Crystal  Space group  Method  V/N [Å³ per atom]
VCoNiSi<sub>3</sub>  R3m  r2SCAN  12.9